Computed values

Mn5Fe2Ni7 (P4/mmm, No. 123) was studied in PBEsol+DMFT, where its maximum long-time d-shell magnetic moment in the paramagnetic phase equals 3.556 μB and its maximum instantaneous local moment of a d shell equals 3.705 μB. Co2AlSi2 (P-3m1, No. 164) was studied in PBEsol+DMFT, where its maximum long-time d-shell magnetic moment in the paramagnetic phase equals 0.061 μB, its maximum instantaneous local moment of a d shell equals 1.284 μB and its quasiparticle mass renormalisation equals 1.184.